Calculated properties

We ran r²SCAN+U on NaSr9Fe5Mo5O30 (space group C2) and found that its volume is 12.3 Å³ per atom.
In the lab, Ir3Si (I4/mcm) shows a density of 18.52 g/cm³ (SeTl type). We ran r²SCAN on Ir₃Si (space group I4/mcm, tetragonal) and found that its density is 18.32 g/cm³, its energy above competing phases is 28 meV/atom, its cohesive energy is 6.88 eV/atom and its states at Fermi level is 0.58 per eV per atom.